Computed values

Crystal & Symmetry & Case & Functional & Remark & Result \\
\hline
β-Ga$_2$O$_3$ & - & Cr dopant on a Ga site, octahedral Ga site, charge +1, 2 unpaired electrons, no free-carrier scattering, 1e20 defects/cm³, axes b < c < a & r2SCAN + T-matrix and Boltzmann transport & this method missed its lab check on dopants that give free carriers; the defect's scattering is probably a little low; leaves out scattering by the defect's spin or reorientation; the change in the bonds probably reaches beyond the atoms calculated & lattice thermal conductivity at 300 K (along a) 13.0 W/(m K); lattice thermal conductivity at 300 K (along b) 20.5 W/(m K); lattice thermal conductivity at 300 K (perpendicular to a and b) 16.9 W/(m K) \\
a single N adatom on bare α-Al2O3(0001) & - & - & transition-state theory on HSE06//r2SCAN+rVV10 & the same calculation in r2SCAN+rVV10 missed its lab check on barriers; assumes that the spin changes freely along the path; the prefactor is assumed, and may be tenfold off & rate per path of hopping in the easiest direction (25 °C) 0.030 s⁻¹; rate per path of hopping in the easiest direction (100 °C) 28 s⁻¹; rate per path of hopping in the easiest direction (250 °C) 75000 s⁻¹; rate per path of hopping in the easiest direction (400 °C) 6.4e+06 s⁻¹ \\
gaseous GeClI3 & - & name: chlorotriiodogermane & binary-encounter-Bethe (BEB) theory on G0W0 levels//ωB97X-D3(BJ) & not checked against measurements & total electron-impact ionization cross section at 70 eV 22.5 Å²; total electron-impact ionization cross section at 100 eV 20.6 Å²; total electron-impact ionization cross section at 200 eV 14.9 Å²; total electron-impact ionization cross section at 500 eV 8.16 Å²; total electron-impact ionization cross section at 1000 eV 4.80 Å² \\
monoclinic HfO2 & P21/c & interstitial Rh, charge +2, spin 1/2, about Ci symmetry & DD-PBE0 on HSE06 geometries & - & net spin on all the Hf atoms 0.00 electrons; net spin on all the O atoms 0.19 electrons; net spin on all the Rh atoms 0.81 electrons \\
a-InGaZnO (In:Ga:Zn = 3:2:1) & - & O atom (bonded to 2 In and 1 Ga; 2.86 Å from the defect) at an O vacancy holding one H (charge -1; as H on metal; the missing O was bonded to 3 In; nearest metals In at 1.9 Å, In at 2.0 Å, In at 2.4 Å, In at 3.0 Å and Ga at 3.5 Å) & LAK on r2SCAN geometries & such values missed their lab check; a learned potential made the glass; metals trap two of the electrons, and in HSE06 such forms are almost never as stable as charge +1 & quadrupole coupling C_Q of ¹⁷O 3.19 MHz \\
P42/nmc tetragonal Hf$_{0.25}$Zr$_{0.75}$O$_2$, La on 12.5% of cation sites, compensating O vacancies on 3.12% of O sites & - & stress-free, one quasi-random Zr21Hf7La4O62 cell & r2SCAN+rVV10 & this method missed its lab check; the tetragonal cell is distorted, and is tetragonal only on average & mean static permittivity (at fixed strain) 32.5; lowest principal static permittivity (at fixed strain) 28.3; middle principal static permittivity (at fixed strain) 31.4; highest principal static permittivity (at fixed strain) 37.7 \\
Ta2C & P-3m1 & N migration by the interstitial mechanism, in the fastest direction, within the (001) plane, under 1 bar of N2, as if the solution stayed dilute and no compound formed & r2SCAN + harmonic transition-state theory & not checked against measurements; one saddle of the network is mostly a move of host atoms, with an assumed prefactor; beyond the dilute limit, so only a formal value & log10 of the permeability in atoms/(m s) (100 °C) -0.7; log10 of the permeability in atoms/(m s) (400 °C) 7.5; log10 of the permeability in atoms/(m s) (800 °C) 11.4 \\
GaN & - & Li–Cd defect pair ($\mathrm{Li_{i}}$–$\mathrm{Cd_{Ga}}$), charge +1, spin 1/2, about Cs symmetry, nucleus: Cd with 4 N at 2.10 to 2.21 Å and 1 Li at 2.40 Å, part of the defect, 2.19 Å from the atom with the most spin & HSE06 hybrid DFT & the isotropic part lacks core polarization & isotropic ¹¹¹Cd hyperfine coupling a 413 MHz; axial ¹¹¹Cd hyperfine coupling b (A∥ = a + 2b) -48.7 MHz \\